When AlHfF7 [P21/c] is calculated with r2SCAN meta-GGA, the calculated E_g is 7.37 eV.
We ran HSE06 hybrid DFT on RuTeSe [P213, cubic] and found that its calculated E_g is 1.16 eV.
We ran r2SCANh on Pb5Hf4ZrO15 [R3c] and found that its calculated E_g is 4.18 eV.
We ran HSE06 hybrid DFT on Ag8MnGa7O8SeS7 [P1, triclinic] and found that its calculated E_g is 0.79 eV.
We ran GW (G0W0 from r2SCAN) on Be2Si2C3 [I-4m2] and found that its calculated E_g is 1.45 eV.
When Sn2GeS3 [Pnma, orthorhombic] is calculated with HSE06 hybrid DFT, the calculated E_g is 1.23 eV.
When Ti2W2N5 [P-3m1, trigonal] is calculated with r2SCAN meta-GGA, the calculated E_g is 0.00 eV.
We ran HSE06 hybrid DFT on LaInN2 [Pnma] and found that its calculated E_g is 1.59 eV.